compound, symmetry, case, functional, result, measured
ZrSnSe4, "P2/m, No. 10", "2D form, 2L", PBE+D3(BJ), work function 5.83 eV, -
CaMoS2Cl, "I-4m2, No. 119", -, PBE, density of states within about 0.2 eV of the Fermi level 0.548 states/eV per atom, -
HfSiC2, "P3m1, No. 156", "Ga_Si center (site 1 of 2), 1 of 8 replaced", SevenNet-0+D3(BJ) (machine-learned potential), substitution energy 2.06 eV, -
TiMo3Al3, "R3, No. 146", "vanadium incorporated on the titanium sublattice, 1 of 5 replaced", LDA, substitution energy 0.10 eV, -
TaMo2S5Se, "Cm, No. 8", "2D form, 1-layer", PBE+D3(BJ), density of states within about 0.2 eV of the Fermi level 0.372 states/eV per atom, -
Fe2GaO4, "Fd-3m, No. 227", -, rSCAN, computed band gap 0.00 eV, -
CdMg3SeTe2S, "Pmm2, No. 25", -, GLLB-SC, mean electron effective mass 0.24 electron masses, -
Cd2MgZnCl8, -, 2D form, HSE06, electron affinity 3.33 eV, -
Bi5SbSeTe8, "Cm, No. 8", "2D form, 1-layer", PBE+D3(BJ), formation energy -0.14 eV per atom, -
Bi2Te3, "R-3m, No. 166", "2D form, 3L", HSE06, electron affinity 4.41 eV, Bi2Te3 (R-3m): electron affinity 5.2 eV
AuAgSn2, "P-3m1, No. 164", -, LDA, density of states within about 0.2 eV of the Fermi level 0.347 states/eV per atom; mean Fermi velocity 10.86 10⁵ m/s, -
ordered Zr0.5Ti0.5O2 (100) surface, "Pmn2_1, No. 31", 7.8 Å thin film, PBE+U, ionization potential 7.08 eV, -